- CaRh2Al2 (space group P4/mbm), (100)-oriented surface, 7.4 Å film: r²SCAN+rVV10 DOS within ~0.2 eV of EF 0.430 states/eV per atom
- MoPtNi2 (space group I4/mmm): LDA DOS within ~0.2 eV of EF 0.811 states/eV per atom, mean magnitude of the group velocity on the Fermi surface 3.471 10⁵ m/s
- Rh5Pt2 (space group I4/mmm), (100)-oriented surface, 5.4 Å film: r²SCAN+SOC (remark: doubtful: the cells may differ in a second way, such as a distortion that only some of them made, so their differences needn't come from the stated change) DOS within ~0.2 eV of EF 1.808 states/eV per atom
- NbMoCo4 (space group P-3m1), (10-10) surface, 12.1 Å film: r²SCAN DOS within ~0.2 eV of EF 1.185 states/eV per atom, spin polarization P close to the Fermi level -23.63 %, maximum site-projected spin moment 1.741 μ_B
- AuAl (space group P4/nmm), (001) surface, 10.5 Å film: r²SCAN+SOC (remark: doubtful) DOS within ~0.2 eV of EF 0.263 states/eV per atom
- Y5Ir2, (001) thin film, about 7 Å thick: HSE06 DOS within ~0.2 eV of EF 0.747 states/eV per atom
- δ-Pd2Al3, (10-10)-oriented surface, 10.9 Å film: HSE06 DOS within ~0.2 eV of EF 0.303 states/eV per atom
- MgZr2Rh (space group P4mm), (110) surface, 9.1 Å film: v2-sregTM DOS within ~0.2 eV of EF 0.820 states/eV per atom
- Ru3Ir2NiAl2 (space group P4/mmm), (110) surface, 9.6 Å film: r²SCAN+rVV10 DOS within ~0.2 eV of EF 0.860 states/eV per atom
- PtPdTe3S (space group P3m1), two-dimensional crystal, 1 layer: HSE06+D3(BJ) (remark: doubtful: the average over energy may be far from the value at the Fermi level itself, and can even change the other way) DOS within ~0.2 eV of EF 0.457 states/eV per atom
- TiWB2 (space group Pmc21), (010) surface, 13.4 Å film: r²SCAN DOS within ~0.2 eV of EF 0.358 states/eV per atom
- SrNiCu2 (space group R-3m), (11-20)-oriented surface, 6.2 Å film: PBEsol DOS within ~0.2 eV of EF 0.663 states/eV per atom
- Sc3Pt2 (space group P-3m1), (10-10)-oriented surface, 15.7 Å film: r²SCAN DOS within ~0.2 eV of EF 0.719 states/eV per atom
- Mn2Rh3Sb (space group P-3m1): HSEsol DOS within ~0.2 eV of EF 0.212 states/eV per atom, spin polarization P close to the Fermi level 71.66 %, maximum site-projected spin moment 4.217 μ_B
- LaTaGe (space group P4/nmm), (100)-oriented surface, 6.1 Å film: PBEsol DOS within ~0.2 eV of EF 1.145 states/eV per atom
- InAu2Sb (space group P-6m2), (11-20)-oriented surface, 4.3 Å film: sX-LDA (remark: doubtful) DOS within ~0.2 eV of EF 0.543 states/eV per atom
- ScHf2N3 (space group P-3m1), (10-10) surface, 13.7 Å film: optB86b-vdW DOS within ~0.2 eV of EF 0.310 states/eV per atom
- Pd4AuIn (space group C2/m), (010)-oriented surface, 7.8 Å film: r²SCAN+SOC (remark: doubtful) DOS within ~0.2 eV of EF 0.603 states/eV per atom
- WRh2Co (space group Ama2), (100)-oriented surface, 8.5 Å film: optB88-vdW DOS within ~0.2 eV of EF 0.937 states/eV per atom, spin polarization P close to the Fermi level -19.09 %, maximum site-projected spin moment 0.872 μ_B
- Ba2CaIn2Sb4 (space group C2/m), (010) surface, 7.7 Å film: PBEsol (remark: doubtful) DOS within ~0.2 eV of EF 0.347 states/eV per atom
- RhZn8 (space group I4/mmm): vdW-DF-cx DOS within ~0.2 eV of EF 0.259 states/eV per atom
- V11Mo (space group Immm), (001)-oriented surface, 12.6 Å film: LDA DOS within ~0.2 eV of EF 1.585 states/eV per atom
- HfAgZn (space group P4/nmm): HSE06 DOS within ~0.2 eV of EF 0.383 states/eV per atom
- LaScSe2 (space group R-3m): mTASK DOS within ~0.2 eV of EF 0.500 states/eV per atom, mean magnitude of the group velocity on the Fermi surface 6.078 10⁵ m/s
- Pd3In2Sb (space group Cmcm), (100)-oriented surface, 12.2 Å film: LDA DOS within ~0.2 eV of EF 0.516 states/eV per atom
- Hf2ZnC (space group R-3m), (11-20)-oriented surface, 6.5 Å film: HSE06 DOS within ~0.2 eV of EF 0.525 states/eV per atom
- Mg2LaAu4Zn (space group R-3m), (10-10)-oriented surface, 6.5 Å film: r²SCAN+D3(BJ) DOS within ~0.2 eV of EF 0.381 states/eV per atom
- ScPt2Zn (space group P4/mmm), (110)-oriented surface, 4.7 Å film: HSE06 DOS within ~0.2 eV of EF 0.263 states/eV per atom
- Zr3SiO (space group Cmcm): PBEsol DOS within ~0.2 eV of EF 0.384 states/eV per atom
- Mg2InBi (space group Pmmn): HSE06 (remark: doubtful) DOS within ~0.2 eV of EF 0.373 states/eV per atom
- TiAgAl2 (space group P4mm), (110)-oriented surface, 4.2 Å film: PBEsol DOS within ~0.2 eV of EF 1.098 states/eV per atom
- Al, (001) thin film, about 12 Å thick, with Nb for the outermost Al: r²SCAN DOS within ~0.2 eV of EF 0.824 states/eV per atom